DFT-HSE06 predicts that Fe substituting for Al in RuCu3Al8 [Pm-3m] (1 in 32) has an electronic density of states near the Fermi level (within about 0.4 eV) of 0.324 states/eV per atom, a spin polarization near E_F of -3.58 %, a net spin magnetisation per cell of 3.262 μB and a max. atomic spin moment m_s of 3.460 μB.

DFT-r2SCAN gives As substituting for Si in ScHf2Si2 [P4/mbm] (1 in 12) an electronic density of states near the Fermi level (within about 0.4 eV) of 0.725 states/eV per atom.

DFT-HSE06 predicts that a neutral Fe vacancy in TiFeSi [Pnma] (24-atom cell) has an electronic density of states near the Fermi level (within about 0.4 eV) of 0.292 states/eV per atom.

OFR2 gives a Zr substitutional on Hf (Zr_Hf) (next to 10 Hf and 2 Si) in tetragonal Hf8Si [I4/mmm] (on 1 of 24 sublattice sites) an electronic density of states near the Fermi level (within about 0.4 eV) of 1.010 states/eV per atom.

DFT-HSE06 gives a neutral In vacancy in Hf3Rh2In3 [P31m] (48-atom cell) an electronic density of states near the Fermi level (within about 0.4 eV) of 0.374 states/eV per atom.

DFT-r2SCAN predicts that a neutral Mg-site vacancy (V_Mg) in trigonal CaMgIn [P31m] (27-atom simulation cell) has an electronic density of states near the Fermi level (within about 0.4 eV) of 0.589 states/eV per atom.

DFT-PBEsol gives a Cd substitutional on In (Cd_In) in hexagonal Hf4ZnInC2 [P-6m2] (on 1 of 4 sublattice sites) an electronic density of states near the Fermi level (within about 0.4 eV) of 0.523 states/eV per atom.

DFT (LDA) gives trigonal ordered Hf0.5Ti0.5Br3 [P-31m] an electronic density of states near the Fermi level (within about 0.4 eV) of 0.509 states/eV per atom, a spin polarization near E_F of 55.88 % and a max. atomic spin moment m_s of 0.580 μB.

r2SCAN+SOC predicts that monoclinic In7As3Sb4 [C2/m] has an electronic density of states near the Fermi level (within about 0.4 eV) of 0.473 states/eV per atom.

DFT-PBEsol gives a Ni substitutional on vanadium (Ni_V) in monoclinic VNbO4 [C2/c] (on 1 of 4 sublattice sites) an electronic density of states near the Fermi level (within about 0.4 eV) of 0.460 states/eV per atom, a spin polarization near E_F of 57.50 %, a net spin magnetisation per cell of 6.971 μB and a max. atomic spin moment m_s of 1.488 μB.

DFT-r2SCAN gives monoclinic CoNiCu2 [P2/m] an electronic density of states near the Fermi level (within about 0.4 eV) of 0.639 states/eV per atom, a spin polarization near E_F of -52.93 % and a max. atomic spin moment m_s of 1.927 μB.

r2SCAN+rVV10 gives tetragonal MoPtNi2 [I4/mmm] an electronic density of states near the Fermi level (within about 0.4 eV) of 0.800 states/eV per atom.

DFT-HSE06 gives a neutral W vacancy (14-fold site) in Nb3W2Mo [P4mm] (24-atom cell) an electronic density of states near the Fermi level (within about 0.4 eV) of 0.710 states/eV per atom.

mBEEF gives a neutral Al-on-Mg antisite (16-fold site) in Mg5Al9 [R-3m] (56-atom cell) an electronic density of states near the Fermi level (within about 0.4 eV) of 0.393 states/eV per atom.

DFT-r2SCAN predicts that orthorhombic Ca6Pt5Au [Immm] has an electronic density of states near the Fermi level (within about 0.4 eV) of 0.211 states/eV per atom.

DFT (LDA) predicts that a Zn substitutional on Al (Zn_Al) in rhombohedral Mg3Ag4Al [R-3m] (on 1 of 4 sublattice sites) has an electronic density of states near the Fermi level (within about 0.4 eV) of 0.264 states/eV per atom.